Calculated properties

* Mg₄Pd₁₅Cu intermetallic (#123): r²SCAN colour parameter L* 82, CIELAB red-green coordinate a* 2, CIELAB yellow-blue coordinate b* -1, C* value in CIELAB color space 2
* Sr₄SnS₅ (strontium tin sulfide) (#79): r2SCAN+rVV10 formation enthalpy -2.07 eV atom⁻¹